Computed values

Pd1 Th1 (Cmcm, orthorhombic); r2SCAN; formation energy: -0.76 eV per atom
Na1 S2 Sc1 (P6₃/mmc, hexagonal); r2SCAN; formation energy: -2.00 eV per atom
H2 Li1 P1 (Fddd, orthorhombic); r²SCAN+rVV10; formation energy: -0.29 eV per atom
Li16Nd5S4Cl23 (F-43m); r²SCAN+rVV10; formation energy: -2.20 eV per atom